[DFT (PBEsol)] TiNbO4 [Cmmm]: enthalpy of formation = -2.89 eV per atom
[DFT (PBEsol)] Ga2PAs [Pmn21], -1% biaxial strain in the (001) plane: directional harmonic mean hole mass ⟨1/mh*⟩⁻¹ = 0.152 m₀, energy relative to the unstrained structure = 1.760 meV per atom, ⟨σ∥⟩ (tension positive) = -1.328 GPa
[GFN1-xTB (tight binding)] ordered In0.5Ga0.5N [P3m1]: mean atomic volume = 15.0 Å3/atom
[DFT (PBEsol)] NiCu [I41/amd] (remark: doubtful): density of states N(E) averaged over approximately EF ± 0.2 eV = 1.168 states/eV per atom
[PET-OMAD-S (machine-learned potential)] ordered PbSn0.5Ge0.5 [P-4m2], -3% uniaxial strain along [110]: mean atomic volume = 34.6 Å3/atom
[DFT (PBEsol)] Ga2AlAs2Sb [Imm2]: lowest Γ-point phonon frequency excluding acoustic modes (imaginary reported as negative) = 59.21 cm^-1
[r2SCAN+D3(BJ)] VOCl [Pmmn], +2.25% biaxial strain in the (001) plane: magnetization M = 0.67 μ_B/atom
[DFT (PBE)] Ta2NbN3 [P-6], -2% biaxial strain in the (10-10) plane: energy relative to the unstrained structure = 18.02 meV per atom, ⟨σ∥⟩ (tension positive) = -12.87 GPa
[DFT (PBEsol)] ordered Ge0.25Si0.75O2 [P3], -0.8% uniaxial strain along [0001]: calculated E_gap = 4.71 eV
[optB88-vdW] full-Heusler TiCo2Sn (remark: doubtful): density of states N(E) averaged over approximately EF ± 0.2 eV = 0.410 states/eV per atom, spin polarisation of the electronic states near the Fermi level = 39.74 %
[DFT (PBE)] Nd2FeO4 [I4/mmm]: mean atomic volume = 13.0 Å3/atom
[r2SCAN+rVV10] Al2B4N3As3 [Amm2]: enthalpy of formation = -0.15 eV per atom